Calculated properties

When Ag4SbSe (P4/mmm) is calculated with DFT-r2SCAN, the average net Bader charge per Ag atom is 0.16 e, the average net Bader charge per Sb atom is 0.02 e and the average net Bader charge per Se atom is -0.65 e.
When Ti2VRh intermetallic (#123) is calculated with DFT-r2SCAN, the unscreened free-electron (Drude) plasma energy is 3.17 eV, the smallest principal value of unscreened ħω_p is 2.98 eV, the lowest bulk plasmon energy is 9.80 eV, the LSPR quality factor −ε′/ε″ (λ = 633 nm) is 0.06, the solar absorptivity of the opaque material is 41 % and the visible light transmission (VLT) through a 10 nm film is 23 %.
We ran DFT-HSE06 on CsPmIn2Br6 (R3) (remark: 4f levels left out) and found that its computed Eg^dir is 4.01 eV.
When ScCu2Zn2Ga2 (C2/m) is calculated with DFT-r2SCAN, the formation energy per atom is -0.25 eV per atom.
We ran r²SCAN+rVV10 on Li2Sn3Br8 (C2/m) and found that its volume is 31.4 Å3/atom.
We ran DFT-r2SCAN on Sc6MgTe2 (scandium magnesium telluride) (#189) and found that its Sc 3d orbital occupancy per atom is 2.0, its centroid of the occupied Sc 3d PDOS (EF = 0) is -1.17 eV, its Te 5s orbital occupancy per atom is 1.7, its centroid of the occupied Te 5s PDOS (EF = 0) is -12.78 eV, its Te 5p orbital occupancy per atom is 4.6 and its centroid of the occupied Te 5p PDOS (EF = 0) is -4.62 eV.
We ran r²SCAN+U on Na5PuO5 (C2/m) and found that its volume is 14.1 Å3/atom.
We ran DFT-r2SCAN on Rb3LiPtO4 (rubidium lithium platinum oxide) (#15) and found that its electron effective mass at 3° from the a axis is 44 m0 and its electron effective mass along the b axis is 49 m0.
When CuGaZrSe3 (copper gallium zirconium selenide) (#63) is calculated with DFT-r2SCAN, the volume is 22.1 Å3/atom.
We ran DFT-r2SCAN on Y2Pt9Ge (P4/mmm) and found that its electric field gradient (EFG) Vzz at yttrium nuclei is 0.59 ×10²¹ V/m², its electric field gradient asymmetry η at the yttrium nucleus is 0.00, its electric field gradient (EFG) Vzz at germanium nuclei is -1.41 ×10²¹ V/m², its electric field gradient asymmetry η at the germanium nucleus is 0.00, its Ge NQCC (absolute value) is 6.70 MHz and its highest zero-field quadrupole resonance frequency of the Ge nuclei is 1.12 MHz.
We ran DFT-r2SCAN on WMoRhPt intermetallic (#47) and found that its real relative permittivity (n² − k²) at 633 nm is -0.91 and its imaginary dielectric function ε2(633 nm) is 37.
When NbFePt14 (P4/mmm) is calculated with DFT-r2SCAN, the average net Bader charge per Nb atom is 1.76 e, the average net Bader charge per Fe atom is 1.07 e and the average net Bader charge per Pt atom is -0.20 e.
When C18H12AuS12 (P-1) is calculated with r²SCAN+rVV10, the magnetization is 0.007 T and the spin polarization of the density of states at the Fermi level is 25 %.
When melilite-type Be2Nd2SiO7 is calculated with DFT-r2SCAN (remark: 4f levels left out), the computed hydrostatic deformation potential of the lowest direct gap (dE/d ln V) is -1.28 eV and the bulk modulus is 166 GPa.
When SrRhSn4 (Cmcm) is calculated with DFT-r2SCAN, the electronic density of states at the Fermi level N(EF) is 0.41 per eV per atom.
When SrAu2Sn2 (C2/m) is calculated with DFT-r2SCAN, the nearest-neighbour Au–Sn distance is 2.76 Å and the nearest-neighbour Sr–Au distance is 3.46 Å.
When TaNbV2O6 (tantalum niobium vanadium oxide) (#146) is calculated with r²SCAN+U, the average atomic basin volume of tantalum from Bader analysis is 9.3 Å^3, the average atomic basin volume of niobium from Bader analysis is 11.8 Å^3, the average atomic basin volume of vanadium from Bader analysis is 9.4 Å^3 and the average atomic basin volume of oxygen from Bader analysis is 12.2 Å^3.
We ran r²SCAN+U+rVV10 on Rb2CdCrCl6 (rubidium cadmium chromium chloride) (#139) and found that its μ_Cr is 3.44 Bohr magnetons.
We ran DFT-r2SCAN on Ba3Nb2O18P4 (#2) and found that its O 2p orbital occupancy per atom is 5.0 and its band center ε_2p − E_VBM of occupied O states is -2.55 eV.
When PtGa intermetallic (#194) is calculated with DFT-r2SCAN, the ρλ figure of merit along the worst transport axis is 26.1 ×10⁻¹⁶ Ω m².
We ran DFT-r2SCAN on TiMn4Pt15 intermetallic (#123) and found that its μ_Ti is -0.04 Bohr magnetons.
We ran r²SCAN+rVV10 on K8Sb2Te (Immm) and found that its VB1–VB2 splitting is 0.01 eV.
We ran DFT-HSE06 on lanthanum dioxymonocyanamide (#194) and found that its computed band gap is 5.04 eV.
We ran DFT-r2SCAN on La2MgCoSn intermetallic (#123) and found that its formation energy per atom is -0.35 eV per atom.
When YKGe2O6 (#15) is calculated with r²SCAN shifted to the HSE06 gap, the threshold energy for direct absorption of 1 per micrometer is 5.80 eV, the computed absorption onset energy minus bandgap is 0.31 eV, the threshold energy for direct absorption of 10 per micrometer is 6.50 eV, the linear absorption coefficient (direct transitions, 589 nm) is 0.00 per μm and the theoretical maximum power conversion efficiency of a 0.5 μm thick solar cell from direct absorption is 0.0 %.
When La2MgPt2Al3 intermetallic (#8) is calculated with DFT-r2SCAN, the 450 nm reflectance is 52 %, the 550 nm reflectance is 56 %, the 633 nm reflectance is 57 % and the 650 nm reflectance is 57 %.
We ran r²SCAN+U on RbNa2Mn3P4O14Cl (#15) and found that its bulk modulus is 62 GPa.
When Bi2CdO4 (I41/amd) is calculated with DFT-r2SCAN, the hole effective mass mh* in the (001) plane is 13 m0 and the hole effective mass along the c axis is 10 m0.
When Ca9In4N (calcium indium nitride) (#87) is calculated with DFT-r2SCAN, the bandwidth of hyperbolic dispersion is 0.00 eV and the mean imaginary part of the interband dielectric function from 800 to 2500 nm is 29.
We ran DFT-r2SCAN on Ca2CuN (Cmcm) and found that its unscreened free-electron (Drude) plasma energy is 2.50 eV, its smallest principal value of unscreened ħω_p is 0.27 eV, its lowest bulk plasmon energy is 1.08 eV, its photon-energy span of the clear window above the plasmon is 0.00 eV, its solar absorptivity of the opaque material is 55 % and its visible light transmission (VLT) through a 10 nm film is 42 %.
When Fr2YInI6 (Fm-3m) is calculated with r²SCAN+rVV10 shifted to the HSE06 gap, the threshold energy for direct absorption of 10 per micrometer is 3.79 eV, the linear absorption coefficient (direct transitions, 589 nm) is 0.00 per μm and the theoretical maximum power conversion efficiency of a 0.5 μm thick solar cell from direct absorption is 3.6 %.
We ran DFT-r2SCAN on Sr3Au2In intermetallic (#123) and found that its average atomic basin volume of strontium from Bader analysis is 20.3 Å^3, its average atomic basin volume of gold from Bader analysis is 36.5 Å^3 and its average atomic basin volume of indium from Bader analysis is 42.8 Å^3.